Simulation summary

HSE06 predicts that InGa4P2As3 (Imm2) has a d_max from Ga to its first coordination shell of 2.457 Å.

r2SCAN gives Co5Ga6 (Immm) (+1% uniaxial strain along [100]) a d_max from Ga to its first coordination shell of 2.962 Å and an average transverse strain of -0.251 %.